ScNbNi$_2$Pb$_2$ (space group R3m) (temperature: 300, mass of: Pb, mass: 118.7) was studied in Boltzmann equation in r2SCAN, with Pb's mass set to 118.7, where its mean lattice thermal conductivity at 300 K by the Boltzmann equation in r2SCAN, with one element's mass changed equals 9.10 W/(m K), its lattice thermal conductivity in its best direction at 300 K by the Boltzmann equation in r2SCAN, with one element's mass changed equals 9.41 W/(m K), its lattice thermal conductivity in its worst direction at 300 K by the Boltzmann equation in r2SCAN, with one element's mass changed equals 8.48 W/(m K), its ratio of the best direction's lattice thermal conductivity to the worst's at 300 K by the Boltzmann equation in r2SCAN, with one element's mass changed equals 1.11, its mean lattice thermal conductivity with one isotope of each element at 300 K by the Boltzmann equation in r2SCAN, with one element's mass changed equals 9.17 W/(m K) and its mean width of the phonons, as a share of their frequency, at 300 K by the Boltzmann equation in r2SCAN, with one element's mass changed equals 0.78 %.

Within Boltzmann equation in r2SCAN+rVV10, Ge$_2$Te$_3$ (space group C2/c) (temperature: 300, grain: 20) (remark: relaxed again to a volume 11% smaller than its try's) is found to have a mean lattice thermal conductivity at 300 K by the Boltzmann equation in r2SCAN of 0.59 W/(m K), a lattice thermal conductivity in its worst direction at 300 K by the Boltzmann equation in r2SCAN of 0.39 W/(m K), a ratio of the best direction's lattice thermal conductivity to the worst's at 300 K by the Boltzmann equation in r2SCAN of 1.74, a mean width of the phonons, as a share of their frequency, at 300 K by the Boltzmann equation in r2SCAN of 2.16 %, a share of the lattice thermal conductivity that is tunnelling between modes at 300 K by the Boltzmann equation in r2SCAN of 15.32 % and a mean lattice thermal conductivity in r2SCAN at 300 K in grains of 20 nm of 0.415 W/(m K).

Within r²SCAN, Zn$_3$Zr$_2$O$_7$ (space group Cmc2$_1$) is found to have a calculated least direct gap of 3.43 eV.

ScInTe$_3$ (space group R3m) was studied in MPB, on r2SCAN with the gap of HSE06 (remark: the shortest wavelength that was tried), where its shortest wavelength at which a waveguide's dispersion is anomalous equals 1098 nm.

Within r2SCAN, for the best-conducting or the mean polarisation, Fe$_7$Ni (space group Im-3m) is found to have an energy of the lowest plasmon for the best-conducting or the mean polarisation of 7.14 eV.

The (110) surface of Ag2HgSiSe3S (space group Cm) was studied in r²SCAN, where its surface energy equals 0.27 J/m2.

Ca$_4$MnO$_5$ (space group C2/m) was studied in r²SCAN, where its density equals 3.73 g/cm³, its energy above competing phases equals 29 meV/atom and its cohesive energy equals 5.50 eV/atom.

Within r²SCAN, Mn$_5$Ni$_8$Sn$_3$ (space group R-3m) is found to have a bulk modulus of 150 GPa.

Within r²SCAN, ZrSiO4 (space group I41/amd) is found to have a lattice thermal conductivity in its best direction at 300 K by the Boltzmann equation in r2SCAN of 24.08 W/(m K).

In$_6$WO$_{12}$ (space group R-3) was studied in HSE, where its calculated least direct gap equals 3.72 eV.

Within r²SCAN, Sc$_2$FeCo$_5$B$_2$ (space group P4/mbm) is found to have a density of 6.94 g/cm³, an energy above competing phases of 2 meV/atom, a cohesive energy of 5.28 eV/atom and a states at Fermi level of 0.20 per eV per atom.

ZrWMo (space group Imma) was studied in Meep, on r2SCAN, where its contrast of the mask's dense lines equals 91.0 % and its mask's difference in best focus between two pitches equals 10.6 nm.